{"formula": "amorphous 1:4:1 indium-gallium-zinc oxide", "case": "O atom (bonded to 1 In, 2 Ga and 1 Zn; 3.97 Å from the defect) at interstitial H (charge -1; as a hydroxyl; nearest metals Ga at 2.4 Å, Zn at 2.5 Å, Ga at 2.8 Å, In at 2.8 Å and Zn at 3.0 Å)", "xc": "HSE06 on r²SCAN geometries", "remark": "such values missed their lab check; a learned potential made the glass; metals trap two of the electrons, and in HSE06 such forms are almost never as stable as charge +1", "¹⁷O quadrupolar coupling constant C_Q [MHz]": 3.02}
{"formula": "O interstitial near the interface between Al2O3 and Ga-terminated GaAs(001)", "case": "6.2 Å into the amorphous Al2O3 from interface 1, the upper cation-terminated (001) face of GaAs against Al2O3, bonded to 1 Al + 1 O at charge 0, bonded to 3 Al at charge -2", "xc": "DFT (r2SCAN)", "remark": "one site in one model; shallow levels aren't counted; the defect moves or rebonds away from this site; its depth differs with its charge", "lowest-energy charge state over the entire GaAs bandgap [e]": -2}
{"formula": "dissociation of adsorbed SiF2I2 into adsorbed SiF2I and I on Ni/Si-terminated NiSi(010) (b < a < c setting)", "xc": "rev-vdW-DF2", "remark": "not checked against measurements", "reaction energy with each species adsorbed separately [eV]": -1.45}
{"formula": "CHCHCCHCHCHCO* → CHCHCHCCHCH* + CO* on Rh(100)", "xc": "r²SCAN+rVV10//rev-vdW-DF2", "remark": "not checked against measurements", "reaction energy with each species adsorbed separately [eV]": -0.26}